Task: estimate the DFT-r2SCAN result for Ir_i in a-SiN:H ([H] = 20 at.%) (mean over the most stable site of each cell) (remark: not checked against measurements; the glass is a bond-switching model; charge or spin leaves the guest in some cells; inside a band).
Answer: (3+/2+) level relative to the valence band maximum -0.09 eV and (2+/+) level relative to the valence band maximum -0.07 eV